r2SCAN+rVV10 gives orthorhombic MoO2F2 (molybdenum dioxydifluoride) in No. 63 a hole effective mass along the a axis of 1.1 mₑ and a hole effective mass along [010] of 1.3 mₑ.
r2SCAN+U gives triclinic Li6Cr2O7 in No. 2 a m* of holes at 11° from the a-axis of 5.7 mₑ, a m_h* (14° from c) of 12 mₑ and a hole effective mass at 8° from the normal to the ac plane of 38 mₑ.
r²SCAN predicts that tetragonal MnTh2N4 in No. 139 has an ab-plane hole mass of 2.9 mₑ and a hole eff. mass (c direction) of 0.19 mₑ.
r2SCAN+rVV10 gives triclinic C17H17N3O3 in No. 2 a hole effective mass along the a axis of 3.5 mₑ, a hole effective mass along [010] of 10 mₑ and an effective mass of holes along c* of 25 mₑ.
r2SCAN+rVV10 predicts that rhombohedral Ag3Bi3ZrSe8 in No. 166 has an ab-plane hole mass of 0.19 mₑ and a hole eff. mass (c direction) of 0.44 mₑ.
r2SCAN+U predicts that triclinic CuCo2(AsO4)2 in No. 2 has a m* of holes at 9° from the a-axis of 2.2 mₑ and a hole effective mass at 21° from the normal to the ac plane of 4.6 mₑ.
r²SCAN gives PbLuF5 in C2/c an effective mass of holes in a direction inclined at 13° to [10−1] of 3.2 mₑ, an effective mass of holes in a direction inclined at 3° to [101] of 4.5 mₑ and a hole effective mass along [010] of 8.2 mₑ.
r²SCAN gives tetragonal MgZn2F6 in No. 136 an ab-plane hole mass of 3.0 mₑ and a hole eff. mass (c direction) of 4.7 mₑ.
r2SCAN+U predicts that BaYb2NiO5 in Immm has a hole effective mass along the a axis of 0.75 mₑ, a hole eff. mass (c direction) of 2.7 mₑ and a hole effective mass along [010] of 4.1 mₑ.
r2SCAN+U predicts that rhombohedral In3CrF6 in No. 148 has an ab-plane hole mass of 0.66 mₑ and a hole eff. mass (c direction) of 1.3 mₑ.
r²SCAN gives rhombohedral FrBe2(BO3)F2 in No. 155 an ab-plane hole mass of 2.5 mₑ.
r2SCAN+rVV10 predicts that orthorhombic NaTlCaBr4 in No. 74 has a hole effective mass along the a axis of 0.90 mₑ, a hole effective mass along [010] of 0.98 mₑ and a hole eff. mass (c direction) of 43 mₑ.